With r2SCAN+rVV10, we obtain for PtSnI6 (R-3, No. 148) a net spin moment of 0.00 μB per atom.
Calculations on Na2Ta5C6 (R-3m, No. 166) with r2SCAN yield a net spin moment of 0.00 μB per atom.